Within BEEF-vdW, Sr2Sb2O2S3 (C2/m, No. 12) (-2.4% (001) biaxial strain) is found to have an average volume per atom of 22 Å^3/atom. SrPbHf2S4O2 (Imm2) was studied in r2SCAN meta-GGA, where its average volume per atom equals 21 Å^3/atom. Within HSE06 hybrid DFT, Cd2HgMgSe4 (Pmm2) is found to have an average volume per atom of 28 Å^3/atom. ordered Sc0.25Ga0.25Al0.5N (P4mm, No. 99) was studied in r2SCAN meta-GGA, where its average volume per atom equals 9 Å^3/atom.